DFT results

[LAK on r²SCAN geometries] amorphous InGaZnO4 (cooled at 270 K/ps), Zn atom (bonded to 4 O; 2.81 Å from the defect) at an O vacancy holding one H (charge +1; as H on metal; the missing O was bonded to 2 In and 2 Zn; nearest metals In at 1.9 Å, In at 2.4 Å, Zn at 2.8 Å, Zn at 2.8 Å and Zn at 3.0 Å) (remark: such values missed their lab check; a learned potential made the glass): ⁶⁷Zn quadrupole coupling constant (C_Q) = 19.3 MHz